{"formula": "amorphous HfO2 between TaN(001) electrodes with 4.8 more O per nm²", "case": "model's 2 Hf atoms bonded to six O and one N in the amorphous HfO2 in a stack", "xc": "PBEsol on r²SCAN geometries", "remark": "atoms' shifts narrowly missed their lab check; one small model of the interface; the stack has a lower, rebuilt form; the shift's zero is unsure by a few tenths of an eV; the frozen core made Hf's shifts 21% too large in test molecules", "average initial-state Hf 4f core-level shift relative to the mean line in amorphous HfO2 3 to 5.5 Å from the metal [eV]": -0.19, "minimum initial-state Hf 4f core-level shift relative to the mean line in amorphous HfO2 3 to 5.5 Å from the metal [eV]": -0.41, "maximum Hf 4f initial-state CLS with respect to the average line position 3–5.5 Å from the metal in a-HfO2 [eV]": 0.03}
{"formula": "non-crystalline HfO2 layer over a non-crystalline InGaZnO4 underlayer", "case": "model's 2 Hf atoms bonded to five O in the amorphous HfO2 in a stack", "xc": "PBEsol on HSE06 geometries", "remark": "atoms' shifts narrowly missed their lab check; one small model of the interface; the frozen core made Hf's shifts 21% too large in test molecules", "⟨ΔEB⟩ of Hf 4f (initial state, zero at the mean line inside the amorphous HfO2) [eV]": -0.15, "minimum initial-state ΔBE(Hf 4f) vs. mean line in the a-HfO2 interior [eV]": -0.23, "maximum initial-state Hf 4f XPS chemical shift, measured from the mean peak position inside the amorphous HfO2 [eV]": -0.07}
{"formula": "HfO2-covered, indium-terminated InP(001)", "case": "model's 20 Hf atoms bonded to six O in the amorphous HfO2 in a stack", "xc": "PBEsol on HSE06 geometries", "remark": "atoms' shifts narrowly missed their lab check; one small model of the interface; the frozen core made Hf's shifts 21% too large in test molecules", "⟨ΔEB⟩ of Hf 4f (initial state, zero at the mean line inside the amorphous HfO2) [eV]": -0.13, "minimum initial-state ΔBE(Hf 4f) vs. mean line in the a-HfO2 interior [eV]": -0.78, "maximum initial-state Hf 4f XPS chemical shift, measured from the mean peak position inside the amorphous HfO2 [eV]": 0.70}
{"formula": "TiN(111)/HfO2(001)/TiN(111) heterostructure with HfO2 in the monoclinic phase", "case": "model's 49 Hf atoms bonded to seven O in the monoclinic HfO2(001) in a stack", "xc": "PBEsol on r²SCAN geometries", "remark": "atoms' shifts narrowly missed their lab check; one small model of the interface; the shift's zero is unsure by a few tenths of an eV; the frozen core made Hf's shifts 21% too large in test molecules", "initial-state ⟨ΔBE⟩ of Hf 4f vs. the monoclinic HfO2(001) average at 3–5.5 Å from the metal [eV]": 0.00, "minimum initial-state Hf 4f core-level shift relative to the mean line position 3 to 5.5 Å from the metal in monoclinic HfO2(001) [eV]": -0.27, "initial-state shift of the hafnium 4f binding energy (highest value, relative to the mean in monoclinic HfO2(001) at 3–5.5 Å from the metal) [eV]": 0.28}